Computed values

ZrMoCN [R3m]; optB88-vdW; density of electronic states g(E) within roughly 0.2 eV on either side of the Fermi level 0.392 states/eV per atom; average electron speed at the Fermi level 4.766 10⁵ m/s
WMoSi4 [Cmme]; DFT (PBE); density of electronic states g(E) within roughly 0.4 eV on either side of the Fermi level 0.129 states/eV per atom
cubic SrHfO3 [Pm-3m]; SCAN; electron band mass 0.49 m₀
KLi4NbO5 [P-1], (001) plane strained biaxially by -1.5%; optB88-vdW; theoretical direct band gap 4.103 eV
TiPtSe4 [P2/m]; DFT (PBE); theoretical band gap 0.00 eV
LiPdMnF6 [P4_2nm]; PBE+U; E_f -2.42 eV atom⁻¹
C15 SrPd2 [Fd-3m], lattice parameters set to CaPd2 values; r2SCAN meta-GGA; Poisson's ratio (Voigt–Reuss–Hill average) 0.340; polycrystalline longitudinal sound velocity 4.647 km s⁻¹; transverse sound velocity vt of the polycrystalline aggregate 2.289 km s⁻¹; Debye temperature from elastic constants 287.3 K
CrTiZrN3 [Imm2], +2% biaxial strain in the (001) plane; DFT (PBE); lattice parameter a 3.135 Å; b-axis length 4.484 Å; c-axis lattice parameter 9.026 Å; mass per unit volume 6.101 g/cm3; average nearest-neighbor distance ⟨dNN⟩ 2.128 Å; shortest Cr–neighbor distance in the first coordination shell 2.093 Å